| Compound | Case | Functional | Shortest adsorbate-to-substrate C–Ir bond distance [Å] | Shortest adsorbate-to-substrate I–Ir bond distance [Å] | Longest C–H bond in the adsorbed species [Å] | Carbon–carbon bond length in the adsorbate [Å] | Intra-adsorbate C–I bond length [Å] |
|---|---|---|---|---|---|---|---|
| CH3CHI adsorbed on Ir(111) precovered with 11.6 F per nm² | 1.03 nm² cell | rev-vdW-DF2 | 2.09 | 2.66 | 1.15 | 1.51 | 2.21 |